Computed values

DFT-PBE gives the (0001) facet of Rh2S3 [No. 167] (10.6 Å thick layer) an ionization potential of 5.2 eV.